monoclinic Ga2In4SbP5 (C2); r2SCAN; mean nearest-neighbour (NN) distance of phosphorus for a coordination number of 4: 2.510 Å; mean nearest-neighbour (NN) distance of antimony for a coordination number of 4: 2.708 Å
InGa2Al3Sb2P4 (P1); r2SCAN; mean nearest-neighbour (NN) distance of phosphorus for a coordination number of 4: 2.426 Å
orthorhombic ordered In0.25Al0.75As0.25P0.75 (Pmm2); r2SCAN; mean nearest-neighbour (NN) distance of phosphorus for a coordination number of 4: 2.430 Å
orthorhombic Ga6Cu2AsP3Te4 (Fmm2); HSE06; mean nearest-neighbour (NN) distance of phosphorus for a coordination number of 4: 2.407 Å
monoclinic Au2AsPO8 (C2); r2SCAN; mean nearest-neighbour (NN) distance of phosphorus for a coordination number of 4: 1.546 Å; mean nearest-neighbour (NN) distance of arsenic for a coordination number of 4: 1.707 Å
monoclinic ordered Ga0.4Al0.6P (Cm); HSE06; mean nearest-neighbour (NN) distance of phosphorus for a coordination number of 4: 2.367 Å
orthorhombic Bi7In8P (Imm2); r2SCAN; mean nearest-neighbour (NN) distance of phosphorus for a coordination number of 4: 2.662 Å
monoclinic Ga6PNAs3Sb (Pm); r2SCAN; mean nearest-neighbour (NN) distance of phosphorus for a coordination number of 4: 2.372 Å; mean nearest-neighbour (NN) distance of nitrogen for a coordination number of 4: 2.095 Å
monoclinic ordered BeSiAs1.5P0.5 (C2); HSE06; mean nearest-neighbour (NN) distance of phosphorus for a coordination number of 4: 2.223 Å; mean nearest-neighbour (NN) distance of arsenic for a coordination number of 4: 2.302 Å
monoclinic RuMnP4 (P2/m); r2SCAN; mean nearest-neighbour (NN) distance of phosphorus for a coordination number of 4: 2.310 Å